First-principles data

r²SCAN predicts that orthorhombic Cs2PbSnBi2 (space group P2_12_12_1) has a shear modulus of 4 GPa and a Young's modulus of 11 GPa.